DFT results

Task: estimate the DFT (PBE) result for V3Al3BiSb2 in C2.
Answer: mean interatomic distance between bismuth and its 14 nearest neighbouring atoms 3.060 Å and mean interatomic distance between antimony and its 14 nearest neighbouring atoms 3.046 Å